According to r2SCAN, Sn2AgCsO3 in C2, No. 5 (remark: doubtful) has a m_e* of 0.69 mₑ.
At the r2SCAN level, Pb3Ge2SeTe4 in R3m shows a m_e* of 0.13 mₑ.
According to BEEF-vdW, Li2ReBr4Cl2 in P-1 (remark: not the ground state; doubtful) has a m_e* of 2.34 mₑ.
At the r2SCAN level, SnMgPbS3 in Imm2, No. 44 shows a m_e* of 0.27 mₑ.
At the WC level, NiLaSb in F-43m, No. 216 shows a m_e* of 0.55 mₑ.
At the r2SCAN level, ordered Cd0.2Mg0.4Zn0.4S0.4Te0.6 in Cm, No. 8 shows a m_e* of 0.18 mₑ.
At the HISS level, SrGe4O9 in C2 shows a m_e* of 0.38 mₑ.
At the PBEsol level, LuFr3F6 in I4/m, No. 87 shows a m_e* of 0.38 mₑ.